Computed values

Fluorine trapped by the molybdenum vacancy in molybdenum mononitride (MoN) in Pnma (V_Mo-trapped F, 2 Mo/3 N coordination, host N relaxed away from lattice sites, V_Mo formation counted, F delivered by HF with H₂ evolved, pure Mo reference) was studied in RPBE on rescaled r2SCAN geometries (remark: not checked against measurements; the defect's cell may have distorted, which slightly raises its energy), where its energy of solution ΔE_sol (ZPE not included) equals 3.36 eV and its solution energy including r2SCAN zero-point energy equals 3.32 eV.

Within HSE06 hybrid DFT, a Si atom (bonded to 3 O at 1.61 to 1.62 Å and 1 Si at 2.35 Å; bonded to the added O; 0.1 Å into the Si from the Si/SiO2 interface at the channel's upper face) at interstitial O (charge 0; 1.4 Å into the amorphous SiO2 from the Si/SiO2 interface at the channel's upper face) in a stack of HfO₂ on SiO₂/Si(001) (remark: one small model of the interface; atoms move off their sites) is found to have an IAO partial charge on Si in the ground state of 1.48 e.

Within rev-vdW-DF2, CHCN adsorbed on Al/Cu-terminated θ-CuAl2(101) is found to have a sum of net atomic Bader charges over the adsorbate of -1.40 e, a work function change upon adsorption at one adsorbate per 1.41 nm² of -0.09 eV and a harmonic ν_max of the adsorbate of 3057 cm^-1.

An In atom (bonded to 5 O; 3.64 Å from the defect) at an O vacancy with one H 4.4 Å away (charge -1; as H on metal; the missing O was bonded to 2 In and 2 Zn; the metals nearest to the vacant site are In at 1.8 Å, In at 2.0 Å, Zn at 2.2 Å, Zn at 3.2 Å and In at 3.5 Å) in non-crystalline In-Zn oxide of metal composition In:Zn = 2:1 was studied in r2SCAN meta-GGA (remark: such values missed their lab check, which had only other elements; a learned potential made the glass; the structure isn't a minimum in HSE06; it may ionize in a larger cell; metals trap two of the electrons, and in HSE06 such forms are almost never as stable as charge +1), where its ¹¹⁵In nuclear quadrupole coupling constant (C_Q) equals -249 MHz and its quadrupolar asymmetry parameter η_Q equals 0.84.

Within PBE0-D3(BJ)//ωB97X-D3(BJ), gaseous MoCl4(thf)2 (name: tetrachlorobis(tetrahydrofuran)molybdenum) (remark: not checked against measurements) is found to have a vertical IE of 7.42 eV, an IP_ad of 7.29 eV, an electron affinity (vertical) of 2.26 eV, an adiabatic electron affinity EA_ad of 2.70 eV and a VDE of the anion of 2.96 eV.

O-site F in amorphous Ga-Zn mixed oxide ([Ga]:[Zn] = 2:1) (at the oxygen site whose three bonds to gallium measured 1.84, 1.86 and 1.89 Å before defect formation) was studied in HSE06 (relaxed in HSE06) (remark: a learned potential made the glass; not checked against measurements; one site in one model; a lower form exists), where its Fermi level, counted upwards from the conduction band minimum, at which the ion takes two electrons and parts into a neutral O vacancy and a distant ion (charge +1) equals 0.19 eV.

Within rev-vdW-DF2, the band of the bend of OH bonded to Si (the higher in wavenumber of 2 such; one mode per cell) at the reacting site after the step Ru(chd)(CO)3 → Ru(chd)(CO)2* + CO (chd = 1,3-cyclohexadiene) on (101) surface of α-cristobalite SiO₂ with 4.9 Q³ silanols/nm² (1.6 nm² surface cell) (remark: such values missed their lab check in r2SCAN+rVV10; the product may have lower forms) is found to have a harmonic wavenumber of 972 cm^-1.

the aqueous cleavage of the Si-Si bond of Si(OH)3-SiF3 (a cluster model of silicon) by water (3 further explicit waters, in pure water, an alternative to the lowest path found, associative path) was studied in PBE0-D3(BJ)/SMD//B3LYP-D4 (remark: this method missed its lab check), where its overall free-energy barrier ΔG‡ (25 °C, largest climb from the reactants or any earlier minimum) equals 59.7 kJ/mol.

The band of the rock of CH3 bonded to Si (mixed with the antisymmetric Si-C stretch of CH3 bonded to Si; the 3rd highest in wavenumber of 3 such; one mode per cell) at the reacting site after the step N-H* + SiMe3Cl → N-SiMe2Cl* + CH4 on β-phase Si₃N₄ (0001) surface with areal densities of 6.0 NH₂/nm² and 6.0 NH/nm² (1.5 nm² surface cell) was studied in r2SCAN+rVV10 (remark: the product may have lower forms), where its assigned motion's contribution to the vibrational band equals 49 %.

P_C-Cᵢ in 4H-silicon carbide (cubic-like C lattice site (k), N↑ − N↓ = 1 at charge +2 and 0 at charge +1 (moments in μB), local-minimum but not lowest-energy structure at charge +1) was studied in r2SCAN + one-dimensional multiphonon theory with HSE06 coupling (remark: the pair isn't bound at some charges; such values missed their lab check badly, and real capture can be far faster), where its hole capture cross section by direct multiphonon emission at 300 K for the defect in charge state +1 equals 3.2e-18 cm².

Within ωB97M-V/SMD//B3LYP-D4 with no outer waters, the complexation equilibrium [Pb(C₃H₂O₄)(H₂O)₃](aq) + C₃H₂O₄²⁻(aq) ⇌ [Pb(C₃H₂O₄)₂(H₂O)]²⁻(aq) + 2 H₂O (ligand, in any protonation state: malonate) (remark: this method missed its lab check; the method's mean absolute error on like measurements is 9.3 log units) is found to have a common logarithm of the equilibrium binding constant at 25 °C of 7.7 and a ΔG°_rxn(25 °C) of -44.2 kJ/mol.

Within HSE06 on r2SCAN geometries, an O atom (bonded to 3 Ga; 1.66 Å from the defect) at an O vacancy with two H 4.0 and 5.8 Å away (charge +2; as one H on metal and a hydroxyl; the missing O was bonded to 3 Ga; the metals nearest to the vacant site are Ga at 2.1 Å, Ga at 2.2 Å, Ga at 2.6 Å, Ga at 2.8 Å and Ga at 3.0 Å) in amorphous In-Ga oxide (In:Ga = 1:5) (remark: such values missed their lab check; a learned potential made the glass; includes a lasting rearrangement of the glass) is found to have a ¹⁷O QCC (C_Q) of -3.82 MHz.